Tungsten replacing platinum (W_Pt) in PtCu3 [Pm-3m] (1 in 8) was studied in r2SCAN meta-GGA (remark: doubtful: the average over energy may be far from the value at the Fermi level itself, and can even change the other way), where its average DOS within approximately ±0.4 eV of the Fermi level equals 0.469 states/eV per atom. Gold replacing platinum (Au_Pt) (next to 5 Al and 7 Pt) in Pt5Al3 [Pbam] (1 in 20) was studied in optB86b-vdW, where its average DOS within approximately ±0.4 eV of the Fermi level equals 0.314 states/eV per atom. Ta substituting for Mo (site 3 of 3) in Mo5B2P [I4/mcm] (10% Ta) was studied in DFT (PBEsol), where its average DOS within approximately ±0.4 eV of the Fermi level equals 0.617 states/eV per atom. Silicon replacing chromium (Si_Cr) in cubic Laves phase NbCr2 (1 in 16) was studied in OFR2, where its average DOS within approximately ±0.4 eV of the Fermi level equals 0.960 states/eV per atom. Within HSE12s, Pd2Te3 [R-3m] is found to have an average DOS within approximately ±0.4 eV of the Fermi level of 0.473 states/eV per atom. YRh2Zn4 [P42/mnm] was studied in r2SCAN+SOC, where its average DOS within approximately ±0.4 eV of the Fermi level equals 0.415 states/eV per atom. Zirconium replacing tantalum (Zr_Ta) in TaSiC2 [P-4m2] (1 in 8) was studied in LAK, where its average DOS within approximately ±0.4 eV of the Fermi level equals 0.222 states/eV per atom. Within optB88-vdW, a neutral Si interstitial in PtAl4Si [R-3m] (24-atom cell) (remark: doubtful) is found to have an average DOS within approximately ±0.4 eV of the Fermi level of 0.267 states/eV per atom. Within rev-vdW-DF2, Hf substituting for Sb in famatinite Cu3SbS4 [I-42m] (1 in 4) is found to have an average DOS within approximately ±0.4 eV of the Fermi level of 0.400 states/eV per atom. A neutral vacancy on the silicon sublattice (V_Si) (3-fold site) in Ge2Si3C3 [Amm2] (32-atom cell) was studied in DFT-LDA, where its average DOS within approximately ±0.4 eV of the Fermi level equals 0.118 states/eV per atom. Within r2SCAN+SOC, a sheet of TiMoReS6 is found to have an average DOS within approximately ±0.4 eV of the Fermi level of 0.174 states/eV per atom. Zr3N [R-3c] was studied in r2SCAN+rVV10, where its average DOS within approximately ±0.4 eV of the Fermi level equals 0.725 states/eV per atom. A neutral vacancy on the lanthanum sublattice (V_La) (next to 2 As and 4 Se) in La8As3Se5 [R-3m] (32-atom cell) was studied in r2SCAN meta-GGA, where its average DOS within approximately ±0.4 eV of the Fermi level equals 0.411 states/eV per atom. Within DFT-LDA, TaPd2Au [Fmmm] is found to have an average DOS within approximately ±0.4 eV of the Fermi level of 0.581 states/eV per atom. Within r2SCAN+D3(BJ)-ATM, Ti6Al2N [Fm-3m] is found to have an average DOS within approximately ±0.4 eV of the Fermi level of 1.004 states/eV per atom. La2Co2B3C [P1] was studied in DFT (PBEsol) (remark: doubtful: the average over energy may be far from the value at the Fermi level itself, and can even change the other way), where its average DOS within approximately ±0.4 eV of the Fermi level equals 0.589 states/eV per atom.